Computed values

- B2CoMn (Pmc2_1, orthorhombic), at 2 GPa: HSE (remark: doubtful: the cell isn't fully relaxed) density of states within about 0.2 eV of the Fermi level 0.237 states/eV per atom, spin polarisation near the Fermi level -12.01 %, largest spin moment on one atom 3.380 μB
- hexagonal diamond Sn (P63/mmc): GGA-PBEsol density of states within about 0.2 eV of the Fermi level 0.052 states/eV per atom, shear modulus (Hill average) 22.75 GPa, Young's modulus (Hill average) 57.89 GPa, elastic constant C11 75.73 GPa, elastic constant C12 29.75 GPa, elastic constant C13 20.48 GPa [measured: Sn (I41/amd): shear modulus = 18.4 GPa (cast), Young's modulus = 55 GPa (polycrystal, rolled)]
- B5N4Sb (Imm2): GGA-PBEsol density of states within about 0.2 eV of the Fermi level 0.186 states/eV per atom
- Ag2CuSn (P4/mmm, tetragonal): HSE density of states within about 0.2 eV of the Fermi level 0.268 states/eV per atom, mean Fermi velocity 12.25 10⁵ m/s
- CSe2TaV (P3m1, trigonal): mBEEF density of states within about 0.2 eV of the Fermi level 0.227 states/eV per atom
- Cs3RuO4 (I4/mmm): TM density of states within about 0.2 eV of the Fermi level 0.645 states/eV per atom, spin polarisation near the Fermi level 99.98 %, largest spin moment on one atom 0.615 μB
- Co3W (P-6m2, hexagonal): HSE12s density of states within about 0.2 eV of the Fermi level 0.529 states/eV per atom, spin polarisation near the Fermi level -15.35 %, largest spin moment on one atom 2.259 μB
- CrS6V2 (C2/m, monoclinic): MS-PBEl (remark: doubtful) density of states within about 0.2 eV of the Fermi level 0.397 states/eV per atom
- ordered Sn2CTe0.5Se0.5 (P-6m2, hexagonal): PBEsol+D3(BJ) density of states within about 0.2 eV of the Fermi level 0.386 states/eV per atom
- CuTa (Pm-3m, cubic): SCAN density of states within about 0.2 eV of the Fermi level 0.362 states/eV per atom, mean Fermi velocity 3.478 10⁵ m/s
- LuAlC (Cmcm): r²SCAN density of states within about 0.2 eV of the Fermi level 0.109 states/eV per atom
- HgMgZr (P4/nmm, tetragonal): HSE density of states within about 0.2 eV of the Fermi level 0.436 states/eV per atom
- Al2C2Ta (Immm, orthorhombic): LDA density of states within about 0.2 eV of the Fermi level 0.439 states/eV per atom
- CoGeZr2 (P2_1/m, monoclinic), (010) in-plane biaxial strain of +1%, no out-of-plane cell relaxation: GGA-PBEsol density of states within about 0.2 eV of the Fermi level 0.953 states/eV per atom, energy relative to the unstrained cell 3.089 meV/atom, mean in-plane stress, positive in tension 2.900 GPa
- FePdS2 (P-6m2), at 8 GPa: GGA-PBEsol density of states within about 0.2 eV of the Fermi level 0.834 states/eV per atom
- CeFeGe2 (Cmcm, orthorhombic), same cell size and shape as CeFeSi2: MGGAC density of states within about 0.2 eV of the Fermi level 1.078 states/eV per atom